{"formula": "the gas-phase abstraction Si(CH3)4 + Cl → Si(CH2)(CH3)3 + HCl", "xc": "ωB97X-D3(BJ)", "C-H distance (reacting bond in the first reactant) [Å]": 1.10, "C-H Mayer bond order (reacting bond in the first reactant)": 0.93, "Hirshfeld charge on the C at the reaction site in the first reactant [e]": -0.24}
{"formula": "single Mo adatom on Cu(100) with W in a quarter of its top layer", "xc": "DFT-PBEsol", "remark": "the same calculation in r2SCAN+rVV10 missed its lab check on metal adatoms; a lower site may have been missed; the added element's arrangement is assumed; one such structure, met by chance", "adsorption energy from the free atom, once it has entered or rearranged the surface [eV]": -7.232}
{"formula": "antipolar o-Hf0.5Zr0.5O2 (Pbca) with 3.12% Zn cation substitution compensated by 1.56% vacancies on the O sublattice", "case": "epitaxially strained to the (001) plane of the polar phase at +2% biaxial strain, in its own lowest-energy orientation, single Zr16Hf15ZnO63 SQS", "xc": "DFT-r2SCAN", "remark": "not checked against measurements", "shortest edge of the pseudocubic cell [Å]": 4.952, "middle edge of the pseudocubic cell [Å]": 5.150, "longest edge of the pseudocubic cell [Å]": 5.366}
{"formula": "aqueous oxidation of the Si-Si bond of SiH(OSiH3)(SiH3)-SiH3 (a cluster model of silicon's native oxide) by ClO⁻", "case": "concerted oxidation with 3 additional explicit waters, etchant concentration 1 mol L⁻¹", "xc": "PBE0-D3(BJ)/SMD//B3LYP-D4", "remark": "this method missed its lab check; only the oxidant's O transfer was searched, and its Cl transfer may be much faster", "Gibbs energy barrier at 25 °C (largest rise from the reactants or any minimum reached first) [kJ/mol]": 49.1, "log10 of the Eyring rate per bond in s⁻¹ (25 °C, 1 mol/L of etchant)": 4.2}
{"formula": "W", "sg": "Pm-3n", "case": "C–vacancy complex, C in V_W at the preferred W site, CN = 6 W, vacancy cost included, C supplied by CH4 with H2 given off", "xc": "r²SCAN+rVV10 on rescaled r²SCAN geometries", "remark": "not checked against measurements", "solution energy (without zero-point energy) [eV]": 5.18, "solution energy (with zero-point energy from r2SCAN) [eV]": 4.58}
{"formula": "beta-Ga2O3", "case": "Mo dopant on a Ga site, charge +1, spin 1, on the Ga site with 6 O at a mean 2.00 Å, about C1 symmetry, nucleus: Ga with 4 O at 1.82 to 1.87 Å, 3.4 Å from the atom with the most spin", "xc": "DFT-HSE06", "remark": "the sign means little, as η is near 1", "quadrupole coupling eQVzz/h of ⁶⁹Ga [MHz]": -22.7, "field-gradient asymmetry η": 0.91}
{"formula": "2H-MoS2", "case": "interstitial H atom, spin magnetic moments of 0 and 1 μB in charge states +1 and 0, respectively", "xc": "DFT-r2SCAN", "mass-weighted displacement ΔQ between the charge states (+1/0) [amu^½ Å]": 2.06, "largest displacement of an atom between the charge states (+1/0) [Å]": 1.09}
{"formula": "rock-salt MgO", "case": "vanadium dopant on a Mg site, spin magnetic moments of 0 and 1 μB in charge states +3 and +2, respectively", "xc": "HISS", "remark": "such values missed their lab check", "relaxation energy (charge +3, from the geometry of charge +2) [eV]": 1.19, "Huang Rhys factor (charge +3, from the geometry of charge +2)": 15, "effective phonon energy (charge +3, along the +3/+2 configuration coordinate) [meV]": 74, "relaxation energy (charge +2, from the geometry of charge +3) [eV]": 1.23, "Huang Rhys factor (charge +2, from the geometry of charge +3)": 16, "effective phonon energy (charge +2, along the +3/+2 configuration coordinate) [meV]": 72}
{"formula": "H-passivated Si(110) surface with one H per top-layer Si", "case": "ordered monolayer of the alkyne C20H38 (Si-H* + R-C≡CH → Si-CH=CHR*, R = octadecyl), grafting density 3.19 molecules/nm², 2 per simulation cell", "xc": "BEEF-vdW on rev-vdW-DF2 geometries", "remark": "this kind of calculation missed its lab check; such changes were mostly too negative", "change in work function on coating (the step in the vacuum level, with no band bending) [eV]": -0.74}
{"formula": "AlF3(s)", "sg": "R-3c", "case": "etch reaction AlF3(s) + 3 Htfac(g) → Al(tfac)3(g) + 3 HF(g) (tfac = trifluoroacetylacetonate)", "xc": "HSE06-D3(BJ)//r²SCAN+rVV10", "remark": "only r2SCAN+rVV10 has a lab check's verdict", "overall reaction energy per atom removed [eV]": 1.84}
{"formula": "Si_C near the interface of SiO2 on polar 4H-SiC faces, structure model 3", "case": "5.8 Å into 4H-SiC from interface 2 (C face, (000-1), 4H-SiC/SiO2), site bonded to 4 Si", "xc": "DFT-HSE06", "remark": "one site in one model; shallow levels aren't counted", "stable charge with the Fermi level at the VBM of 4H-SiC [e]": 1, "stable charge with the Fermi level at the CBM of 4H-SiC [e]": 0.00}
{"formula": "amorphous Ga-Zn oxide (Ga:Zn = 1:2)", "case": "O atom (bonded to 1 Ga and 3 Zn; 2.63 Å from the defect) at an O vacancy holding one H (charge -1; as H on metal; the missing O was bonded to 2 Ga and 1 Zn; nearest metals Zn at 1.8 Å, Ga at 1.9 Å, Ga at 2.1 Å, Zn at 2.7 Å and Ga at 3.4 Å)", "xc": "DFT-r2SCAN", "remark": "not checked against measurements; a learned potential made the glass; metals trap two of the electrons, and in HSE06 such forms are almost never as stable as charge +1; without the cell's charged background, about 0.2 eV higher per unit of positive charge; with the core hole its sign may differ", "initial-state O 1s binding-energy shift (relative to its element's mean in the defect-free film) [eV]": 0.24, "initial-state O 1s binding-energy shift (relative to the same atom without the defect) [eV]": -0.01}
{"formula": "decomposition of SiBrCl2* to SiCl2* and Br* on the Sc/Si-terminated (010) surface of ScSi indexed with c < a < b", "xc": "harmonic transition-state theory on r²SCAN+rVV10//rev-vdW-DF2", "remark": "the same calculation in rev-vdW-DF2 missed its lab check on barriers", "log10 of the forward rate constant in s⁻¹ (200 °C)": 11.4, "log10 of the forward rate constant in s⁻¹ (300 °C)": 11.6, "log10 of the forward rate constant in s⁻¹ (400 °C)": 11.7, "log10 of the backward rate constant in s⁻¹ (300 °C, per site at unit coverages)": 0.3}
{"formula": "rutile GeO2", "case": "vacancy-N pair (V_{O}–N_{O}), charge 0, spin 1/2, about C2v symmetry, nucleus: Ge with 6 O at 1.87 to 1.92 Å, 5.33 Å from the atom with the most spin, mean of 4 alike", "xc": "DFT-HSE06", "remark": "this charge is never the stable one", "quadrupole coupling eQVzz/h of ⁷³Ge [MHz]": 18.9, "field-gradient asymmetry η": 0.72, "net spin on the atom (in its Voronoi cell) [electrons]": 0.003, "net s spin on the atom (in its PAW sphere) [electrons]": 0.003, "net p spin on the atom (in its PAW sphere) [electrons]": 0.001}
{"formula": "O/Ru(0001) at θ = 1/4 ML, hcp hollow sites, (2×2)", "case": "band of the C-C stretch of CH bonded to two C and Ru (mixed with the bend of CH bonded to two C and Ru; the highest in wavenumber of 3 such; 3 modes per cell) at the reacting site after the step RuCp2 → C10H9Ru* + H* (RuCp2 dissociates at a C-H bond of a ring), A_cell = 1.0 nm²", "xc": "DFT-PBEsol", "remark": "not checked against measurements; the product may have lower forms", "infrared intensity (per cell, field normal to the surface) [km/mol]": 0.1}
{"formula": "CH3CH(CH3)OH* → CH3C(CH3)OH* + H* on EtCp-precovered Ir(111) (1.9 EtCp/nm²)", "case": "lateral cell area: 1.61 nm²", "xc": "rev-vdW-DF2", "remark": "this method missed its lab check on clean surfaces' barriers; any barrier to entering the layer is left out", "energy of the transition state relative to the gas-phase reactant [eV]": 0.10}
{"formula": "monoclinic HfO2", "case": "vacancy-W pair (V_{O}–W_{Hf}), charge +1, spin 1/2, on the O site with 4 Hf at a mean 2.20 Å, about C1 symmetry, nucleus: Hf with 7 O at 2.04 to 2.23 Å, 3.38 Å from the atom with the most spin", "xc": "PBEsol on HSE06 geometries", "net spin on the atom (in its Voronoi cell) [electrons]": 0.011}
{"formula": "diamond-cubic Ge", "sg": "Fd-3m", "case": "P-In pair (P_{Ge}–In_{Ge}), most stable geometry for each charge state", "xc": "DFT-r2SCAN", "relaxation volume (charge 0) [Å³]": 6.6, "slope of the formation energy with tensile biaxial strain in the (001) plane (charge 0) [meV/%]": -38, "slope of the formation energy with tensile strain under uniaxial stress along [110] (charge 0) [meV/%]": -19}
{"formula": "hydroxylated α-cristobalite SiO2(101) (single silanols, 4.9 OH/nm²)", "case": "band of the O-H stretch of OH bonded to Hf (the highest in wavenumber of 3 such; one mode per cell) at the reacting site before the step Hf-O-H* + Ti(OMe)4 → Hf-O-Ti(OMe)3* + MeOH (earlier: HfCl4 binds at O-H and loses Cl as HCl, then H2O replaces the grafted group's Cl with OH, releasing HCl (three times)), A_cell = 1.6 nm²", "xc": "DFT-PBEsol", "remark": "such values missed their lab check in r2SCAN+rVV10", "harmonic wavenumber [cm-1]": 3828}
{"formula": "wurtzite GaN", "case": "Fe-Ca pair (Fe_{Ga}–Ca_{Ga}), charge +1, spin 5/2, about Cs symmetry, nucleus: Ga with 4 N at 1.92 to 1.97 Å, 6.24 Å from the atom with the most spin, mean of 2 alike", "xc": "PBEsol on HSE06 geometries", "remark": "the ground state is unsure; not a gapped ground state in this method; the isotropic part lacks core polarization", "isotropic ⁶⁹Ga hyperfine coupling a [MHz]": -11.1, "axial ⁶⁹Ga hyperfine coupling b (A∥ = a + 2b) [MHz]": 0.56}
{"formula": "Ga-Zn-O in the amorphous phase (Ga:Zn at. ratio 2:1)", "case": "Ga atom (bonded to 4 O; 3.59 Å from the defect) at an O vacancy (charge +2; the missing O was bonded to 2 Ga and 1 Zn; nearest metals Zn at 1.8 Å, Ga at 2.1 Å, Ga at 2.6 Å, Zn at 3.0 Å and Ga at 3.3 Å)", "xc": "LAK on r²SCAN geometries", "remark": "such values missed their lab check; a learned potential made the glass", "quadrupole coupling C_Q of ⁷¹Ga [MHz]": -19.8}
{"formula": "Mo2C", "sg": "Pbcn", "case": "interstitial Sb diffusion, b > c > a", "xc": "DFT-r2SCAN", "remark": "not checked against measurements", "migration barrier (along [001]) [eV]": 1.05, "migration barrier (in all three dimensions) [eV]": 2.28, "solution energy at the highest saddle (against bulk Sb) [eV]": 8.42}
{"formula": "reaction Ru(Me-amd)2* → Ru(Me-amd)* + Me-amd* on Al/Ru-terminated RuAl(110)", "case": "Me-amd: N,N'-dimethylacetamidinate", "xc": "RPBE//rev-vdW-DF2", "remark": "the barrier may be far too high, as the path may not begin at the reactant's lowest pose", "activation barrier from the adsorbed reactant [eV]": 1.69}
{"formula": "gaseous Ga(NH3)", "case": "name: amminegallium", "xc": "G0W0@ωB97X-D3(BJ)//ωB97X-D3(BJ)", "remark": "not checked against measurements", "binding energy of occupied level 1 (counted from the highest, with levels of like energy grouped) [eV]": 4.9, "binding energy of occupied level 2 (counted from the highest, with levels of like energy grouped) [eV]": 9.3, "binding energy of occupied level 3 (counted from the highest, with levels of like energy grouped) [eV]": 10.0, "binding energy of occupied level 4 (counted from the highest, with levels of like energy grouped) [eV]": 13.1, "binding energy of occupied level 5 (counted from the highest, with levels of like energy grouped) [eV]": 13.4, "binding energy of occupied level 6 (counted from the highest, with levels of like energy grouped) [eV]": 17.7}